Calculated properties

| Formula | Space group | Case | Functional | Result |
|---|---|---|---|---|
| silver tetrachloroaurate | #15 | - | PET-OMAD-S+D3(BJ) (machine-learned potential) | lowest optical phonon at the zone centre (negative if imaginary) 28.87 cm⁻¹ |
| wurtzite cadmium sulphide | - | under uniaxial strain of +3% in the [0001] direction | Stillinger-Weber (force field) | energy relative to the unstrained cell 7.580 meV/atom; uniaxial stress, positive in tension 3.258 GPa |